## AgPdCs$_2$F$_6$ in Fm-3m
PET-MAD-S 1.6 (machine-learned potential) results
remark: without LO-TO splitting
top optical phonon: 423 cm⁻¹

## ordered Al$_{1.5}$Ga$_{0.5}$O$_3$ in Cm
DFT (PBEsol) results
remark: without LO-TO splitting
top optical phonon: 796 cm⁻¹

## ordered Cd$_{0.5}$Hg$_{0.5}$S in P3m1, -0.75% (0001) biaxial strain
PET-OMAD-S (machine-learned potential) results
remark: without LO-TO splitting
top optical phonon: 293 cm⁻¹

## ordered ZnTa$_{0.5}$Nb$_{1.5}$Ge$_2$Sb in I4mm
SevenNet-l3i5 (machine-learned potential) results
remark: without LO-TO splitting
top optical phonon: 296 cm⁻¹

## Mo2Ru2CP3 in P3m1
PET-MAD-S 1.6 (machine-learned potential) results
remark: without LO-TO splitting
top optical phonon: 446 cm⁻¹

## SrNi2As2 in I4/mmm, +1% biaxial strain in the (001) plane
RPBE results
remark: without LO-TO splitting
top optical phonon: 217 cm⁻¹

## SrBaPCl in P4/mmm
PET-OMat-S (machine-learned potential) results
remark: without LO-TO splitting
top optical phonon: 182 cm⁻¹

## CdHgPCl in Pmm2, -2.4% biaxial strain in the (010) plane
MACE-MPA-0 (machine-learned potential) results
remark: without LO-TO splitting
top optical phonon: 362 cm⁻¹

## InBa$_2$SbS$_5$ in Cmc2$_1$
MACE-MPA-0 (machine-learned potential) results
remark: without LO-TO splitting
top optical phonon: 317 cm⁻¹

## ordered In$_{0.5}$Al$_{1.5}$Se$_3$ in Cm
MACE-MPA-0 (machine-learned potential) results
remark: without LO-TO splitting
top optical phonon: 374 cm⁻¹

## L10 FeNi in P4/mmm, -3% uniaxial strain along [110]
EAM (force field) results
remark: without LO-TO splitting
top optical phonon: 493 cm⁻¹

## Pt2Mo-type Ni$_2$V in Immm, uniaxial [100] strain of -1%
MEAM (force field) results
remark: doubtful: it relaxed to a cell whose proportions differ from the given one's by over 8%; without LO-TO splitting
top optical phonon: 404 cm⁻¹